HSE06 hybrid DFT predicts that a neutral Zr vacancy (14-fold site) in Zr6RhAs2 (P31m) (27-atom cell) has a density of states within about 0.4 eV of the Fermi level of 0.610 states/eV per atom. HSE06 hybrid DFT gives Ca3IrSn3 (P-1) a density of states within about 0.4 eV of the Fermi level of 0.338 states/eV per atom. r2SCAN meta-GGA gives neutral V_F (next to 2 Ag) in AgBi2F8 (C2/m) (33-atom simulation cell) a density of states within about 0.4 eV of the Fermi level of 0.163 states/eV per atom. rMS-RPBEl gives Sc5SbTe5 (P-1) a density of states within about 0.4 eV of the Fermi level of 0.406 states/eV per atom. HISS gives Mo_W (next to 12 V and 2 W) in V13W3 (Amm2) (1-in-6 replacement) a density of states within about 0.4 eV of the Fermi level of 1.056 states/eV per atom. rev-vdW-DF2 predicts that Nb3Mo3CoAl (R3) has a density of states within about 0.4 eV of the Fermi level of 1.077 states/eV per atom, a spin polarisation near the Fermi level of 0.79 % and a largest spin moment on one atom of 1.022 μB. r²SCAN+SOC gives Y8As4PSe3 (R-3m) a density of states within about 0.4 eV of the Fermi level of 0.285 states/eV per atom. DFT (PBEsol) predicts that CrTi3C3N (Cm) has a density of states within about 0.4 eV of the Fermi level of 0.339 states/eV per atom and a largest spin moment on one atom of 1.602 μB. r2SCAN meta-GGA gives HoAg2In (Fm-3m) a density of states within about 0.4 eV of the Fermi level of 1.383 states/eV per atom, a spin polarisation near the Fermi level of -70.12 % and a largest spin moment on one atom of 3.496 μB. DFT (PBEsol) predicts that neutral V_Ir in Ir2AuZn4 (Cmmm) (28-atom simulation cell) has a density of states within about 0.4 eV of the Fermi level of 0.305 states/eV per atom. DFT (PBEsol) predicts that Nb8Mn5Fe3 (Pm-3m) has a density of states within about 0.4 eV of the Fermi level of 0.788 states/eV per atom, a spin polarisation near the Fermi level of 31.20 %, a shear modulus (Hill average) of 79.19 GPa, a Young's modulus (Hill average) of 213.1 GPa, an elastic constant C11 of 377.5 GPa and an elastic constant C12 of 156.3 GPa. DFT (PBEsol) gives Ge_Ti in L12 TiCo3 (1-in-8 replacement) a density of states within about 0.4 eV of the Fermi level of 1.370 states/eV per atom, a spin polarisation near the Fermi level of -12.96 % and a largest spin moment on one atom of 0.273 μB. M11-L gives Sb_Ta in TaWN (P4/nmm) (1-in-8 replacement) a density of states within about 0.4 eV of the Fermi level of 0.257 states/eV per atom. mBEEF gives Ni6In2BiSb (P-6m2) a density of states within about 0.4 eV of the Fermi level of 0.567 states/eV per atom. r2SCAN meta-GGA predicts that HfCr3Ge2 (P6_3/mmc) (remark: doubtful) has a density of states within about 0.4 eV of the Fermi level of 0.476 states/eV per atom, a spin polarisation near the Fermi level of -57.03 % and a largest spin moment on one atom of 2.796 μB. r2SCAN meta-GGA predicts that neutral V_Se (site 1 of 3) in Hf2Se3Te (C2/m) (24-atom simulation cell) has a density of states within about 0.4 eV of the Fermi level of 0.319 states/eV per atom. DFT-LDA predicts that neutral V_As in YScAsSe (R3m) (28-atom simulation cell) has a density of states within about 0.4 eV of the Fermi level of 0.536 states/eV per atom. r²SCAN+D3(BJ) predicts that Pt2GeSi2 (P-1) has a density of states within about 0.4 eV of the Fermi level of 0.291 states/eV per atom. DFT (PBEsol) predicts that Pb_Bi in Ba5Sn2Bi (Fmmm) (1-in-4 replacement) has a density of states within about 0.4 eV of the Fermi level of 0.583 states/eV per atom. r2SCAN meta-GGA predicts that Ru substituting for Fe in TaFe4Rh (F-43m) (1 in 16) has a density of states within about 0.4 eV of the Fermi level of 0.843 states/eV per atom, a spin polarisation near the Fermi level of -30.80 %, a net spin moment of the cell of 35.32 μB and a largest spin moment on one atom of 2.399 μB. r2SCAN meta-GGA gives Pt_Co (site 5 of 5) in Ru4Rh3Co5 (P3m1) (x_Pt = 6.67%) a density of states within about 0.4 eV of the Fermi level of 1.030 states/eV per atom, a spin polarisation near the Fermi level of -7.27 %, a net spin moment of the cell of 27.84 μB and a largest spin moment on one atom of 1.999 μB. HSE06 hybrid DFT gives a neutral Si vacancy in TiCuGeSi (P4/nmm) (32-atom cell) a density of states within about 0.4 eV of the Fermi level of 0.377 states/eV per atom. TPSS predicts that Pt_Co (site 6 of 7) in Ir5Rh2Co7 (P3m1) (x_Pt = 14.3%) has a density of states within about 0.4 eV of the Fermi level of 1.202 states/eV per atom, a spin polarisation near the Fermi level of -14.79 % and a largest spin moment on one atom of 1.975 μB. DFT (PBEsol) predicts that neutral H_i in Ba6PdN (C2/m) (32-atom simulation cell) has a density of states within about 0.4 eV of the Fermi level of 1.000 states/eV per atom.